Task: estimate the DFT (r2SCAN) result for LuNi2 Laves phase (space group Fd-3m).
Answer: D(E) averaged from about 0.2 eV below to about 0.2 eV above EF 0.595 states/eV per atom

Task: estimate the PW91 result for α-Ti (space group P63/mmc).
Answer: D(E) averaged from about 0.2 eV below to about 0.2 eV above EF 1.060 states/eV per atom and ⟨vF⟩ 2.759 10⁵ m/s

Q: What does DFT (r2SCAN) give for trigonal Ta2B (space group P-3m1)?
A: The D(E) averaged from about 0.2 eV below to about 0.2 eV above EF is 0.690 states/eV per atom, the ⟨vF⟩ is 4.124 10⁵ m/s, the direction-averaged ωp is 5.087 eV, the ab-plane unscreened plasma frequency is 5.395 eV, the c-axis Drude plasma frequency is 4.407 eV and the product of resistivity and electron mean free path, averaged over directions is 8.850 10⁻¹⁶ Ω m².

Q: What does DFT-PBEsol give for MoB2 (space group P63/mmc)?
A: The D(E) averaged from about 0.2 eV below to about 0.2 eV above EF is 0.210 states/eV per atom, the G_Hill is 229.2 GPa, the modulus of elasticity (Hill average) is 547.7 GPa, the second-order elastic constant C11 is 525.6 GPa, the second-order elastic constant C12 is 198.9 GPa and the second-order elastic constant C13 is 96.82 GPa.
In experiments on MoB2 (phase not stated), the Young's modulus is 569 GPa.

Task: estimate the DFT-PBEsol result for tetragonal Ti2Cd (space group I4/mmm) ((001)-plane biaxial strain: +0.8%).
Answer: D(E) averaged from about 0.2 eV below to about 0.2 eV above EF 0.660 states/eV per atom, ⟨vF⟩ 2.766 10⁵ m/s, direction-averaged ωp 3.270 eV, c-axis Drude plasma frequency 3.212 eV, product of resistivity and electron mean free path, averaged over directions 16.49 10⁻¹⁶ Ω m² and basal-plane resistivity scaling figure of merit (ρ0λ) 14.57 10⁻¹⁶ Ω m²

Task: estimate the DFT-PBE result for hexagonal NbMo2CN2 (space group P-6m2).
Answer: D(E) averaged from about 0.2 eV below to about 0.2 eV above EF 0.306 states/eV per atom

Q: What does DFT (LDA) give for TiWN (space group P3m1)?
A: The D(E) averaged from about 0.2 eV below to about 0.2 eV above EF is 0.401 states/eV per atom, the ⟨vF⟩ is 5.432 10⁵ m/s, the direction-averaged ωp is 5.423 eV, the ab-plane unscreened plasma frequency is 5.286 eV, the c-axis Drude plasma frequency is 5.688 eV and the product of resistivity and electron mean free path, averaged over directions is 10.11 10⁻¹⁶ Ω m².

Task: estimate the DFT-PBEsol result for Ta3NbC4 (space group P4/mmm).
Answer: D(E) averaged from about 0.2 eV below to about 0.2 eV above EF 0.308 states/eV per atom, G_Hill 215.9 GPa, modulus of elasticity (Hill average) 534.4 GPa, second-order elastic constant C11 611.9 GPa, second-order elastic constant C12 277.6 GPa and second-order elastic constant C13 123.3 GPa